{"compound": "Sn₃GaPd₂(110)", "space_group": "Pcca, orthorhombic", "method": "DFT (r2SCAN)", "surface energy σ [J/m2]": 0.7}